{"compound": "O vacancy near an interface of the ZrO₂/SiO₂/Si(001) stack", "system": "in amorphous ZrO₂, 2.8 Å away from interface 3, which is the second interface between SiO₂ and ZrO₂, with 4 bonds to Zr", "method": "HSE06 hybrid DFT", "remark": "one site in one model; the defect moves or rebonds away from this site", "total spin magnetization in charge state +2 [Bohr magnetons]": 0.00, "shortest Zr-Zr distance across the vacancy in charge state +2 [Å]": 3.37}
{"compound": "F on N's site with added H near the interface of Al2O3 on GaN(0001)", "system": "0.4 Å deep in GaN, interface 1, Ga-face (0001) GaN/Al₂O₃", "method": "HSE06 hybrid DFT", "remark": "one site in one model", "total spin magnetization in charge state +2 [Bohr magnetons]": 1, "largest atomic Hirshfeld spin population, on Ga, charge state +2 [Bohr magnetons]": 0.39}
{"compound": "complex of one oxygen vacancy and 2 fluorine atoms near the interface of Al₂O₃ on the cation-terminated In₀.₅Ga₀.₅As(001) surface", "system": "0.1 Å into In₀.₅Ga₀.₅As from interface 1 (cation-terminated top (001) face of In₀.₅Ga₀.₅As, in contact with Al₂O₃)", "method": "HSE06 hybrid DFT", "remark": "one site in one model", "total spin magnetization in charge state -2 [Bohr magnetons]": 0.00}
{"compound": "one Br atom on freestanding h-BN monolayer with a Stone–Thrower–Wales defect", "system": "landing site on approach from the upper side, the relaxed defect's two faces being inequivalent", "method": "HSE06-D3(BJ) on r2SCAN+rVV10 geometries", "remark": "bonds of the sheet break open; new bonds form within the sheet; the atom heals the defect", "total magnetic moment [Bohr magnetons]": 1, "calculated band gap at Γ for a periodic sheet of 72 atoms [eV]": 1.69}
{"compound": "an O vacancy with added 2 H near the interface of amorphous HfO2 on amorphous SiO2 (model 2)", "system": "0.3 Å into the amorphous HfO2 from interface 1", "method": "HSE06 hybrid DFT", "remark": "one site in one model", "total spin magnetization in charge state +1 [Bohr magnetons]": 1, "largest atomic Hirshfeld spin population, on Hf, charge state +1 [Bohr magnetons]": 0.39}
{"compound": "near-interface W vacancy in the hBN/1L WSe₂ heterostructure", "system": "depth 3.2 Å in the WSe₂ monolayer from interface 2, 6 Se neighbours", "method": "HSE06+D3(BJ)", "remark": "one site in one model", "total spin magnetization in charge state 0 [Bohr magnetons]": 0.00, "shortest Se-Se distance across the vacancy in charge state 0 [Å]": 3.23}
{"compound": "defect complex of an oxygen vacancy and an added nitrogen atom near the a-Al₂O₃/a-InGaZnO₄ heterointerface", "system": "6.4 angstroms inside the InGaZnO₄ (amorphous) from interface 1", "method": "HSE06 hybrid DFT", "remark": "one site in one model; the passivant doesn't stay bonded at the defect; its depth differs with its charge", "total spin magnetization in charge state +5 [Bohr magnetons]": 0.00, "shortest bond distance from the N atom, to a neighbouring O, charge state +5 [Å]": 1.230, "intrinsic atomic orbital (IAO) partial charge of N in charge state +5 [e]": 0.35}
{"compound": "vacancy of Mo beside O on Te's site in free-standing monolayer 2H-MoTe2", "method": "HSE06 hybrid DFT", "remark": "the spin is unsure; may be a broken-symmetry spin state; such sites, shapes and spins missed their lab check", "total spin magnetization for charge state 0 [Bohr magnetons]": 0.0, "total spin magnetization for charge state -1 [Bohr magnetons]": 1, "total spin magnetization for charge state -2 [Bohr magnetons]": 0.0}
{"compound": "C on O's site with added H near the interface of amorphous HfO2 on amorphous InGa3Zn2O8", "system": "6.8 Å into the amorphous InGa3Zn2O8 from interface 2", "method": "HSE06 hybrid DFT", "remark": "one site in one model", "total spin magnetization in charge state +1 [Bohr magnetons]": 0.00}
{"compound": "O-vacancy–2H complex near the interface of a HfO₂ overlayer on Ge(001)", "system": "0.4 Å from the upper (001) face of Ge, interface 1, into amorphous HfO₂", "method": "HSE06 hybrid DFT", "remark": "one site in one model", "total spin magnetization in charge state +1 [Bohr magnetons]": 1, "largest atomic Hirshfeld spin population, on Ge, charge state +1 [Bohr magnetons]": 0.42}
{"compound": "an O vacancy near the interface of SiO2 on Si(111)", "system": "2.4 Å into the amorphous SiO2 from interface 1, at a site bonded to 2 Si", "method": "HSE06 hybrid DFT", "remark": "one site in one model; the carrier is trapped on other atoms nearby; its rebonding leaves an atom further out short of a bond", "total spin magnetization in charge state +1 [Bohr magnetons]": 1, "shortest Si-Si distance across the vacancy in charge state +1 [Å]": 5.38, "largest atomic Hirshfeld spin population, on Si, charge state +1 [Bohr magnetons]": 0.55}
{"compound": "•N≡Al3 dangling bond with an added F, near the interface of Al₂O₃ on Al₀.₂₅Ga₀.₇₅N(0001)", "system": "1.3 Å deep in Al₀.₂₅Ga₀.₇₅N, interface 2, N-face (0001̄) Al₀.₂₅Ga₀.₇₅N/Al₂O₃", "method": "HSE06 hybrid DFT", "remark": "one site in one model; the passivant doesn't stay bonded at the defect; the defect moves or rebonds away from this site", "total spin magnetization in charge state -1 [Bohr magnetons]": 1, "shortest bond distance from the F atom, to a neighbouring Al, charge state -1 [Å]": 1.978, "intrinsic atomic orbital (IAO) partial charge of F in charge state -1 [e]": -0.50, "largest atomic Hirshfeld spin population, on N, charge state -1 [Bohr magnetons]": 0.70}
{"compound": "Ga vacancy near the SiO₂/GaN(11̄00) interface", "system": "1.5 Å inside the GaN layer from interface no. 2, 4-fold N coordination", "method": "HSE06 hybrid DFT", "remark": "one site in one model; the defect moves or rebonds away from this site", "total spin magnetization in charge state +1 [Bohr magnetons]": 0.00, "shortest N-N distance across the vacancy in charge state +1 [Å]": 1.11}
{"compound": "F on Sb's site in free-standing monolayer antimonene (buckled honeycomb)", "method": "HSE06 hybrid DFT", "remark": "the same atoms are lower as another defect; such sites, shapes and spins missed their lab check", "total spin magnetization for charge state +1 [Bohr magnetons]": 1, "shortest F–Sb bond length, charge state +1 [Å]": 1.97, "Bader (QTAIM) charge of the F atom, q = +1 [e]": -0.78, "total spin magnetization for charge state 0 [Bohr magnetons]": 0.0, "shortest F–Sb bond length, charge state 0 [Å]": 1.95, "Bader (QTAIM) charge of the F atom, q = 0 [e]": -0.77}
{"compound": "an O vacancy near the interface of HfSiO4 on Si(001)", "system": "2.9 Å into the amorphous HfSiO4 from interface 2, the lower (001) face of Si against HfSiO4, at a site bonded to 3 Hf", "method": "HSE06 hybrid DFT", "remark": "one site in one model", "total spin magnetization in charge state 0 [Bohr magnetons]": 0.00, "shortest Hf-Hf distance across the vacancy in charge state 0 [Å]": 3.55}
{"compound": "an O vacancy near the interface of SiO2 on Si0.75Ge0.25(110) strained to Si", "system": "0.7 Å into the amorphous SiO2 from interface 1, at a site bonded to 2 Si", "method": "HSE06 hybrid DFT", "remark": "one site in one model", "total spin magnetization in charge state 0 [Bohr magnetons]": 0.00, "shortest Si-Si distance across the vacancy in charge state 0 [Å]": 2.53}